hydroxylated (101) face of α-cristobalite SiO2 with 4.9 OH nm⁻² present as single silanols, band of the bend of OH bonded to Si (one mode per cell) at the reacting site after the step O-H* + Hf(NEt2)4 → O-Hf(NEt2)3* + HNEt2, cell area 1.6 nm²
functional: r²SCAN+rVV10
remark: such values missed their lab check in r2SCAN+rVV10; the product may have lower forms
harmonic wavenumber: 1231 cm-1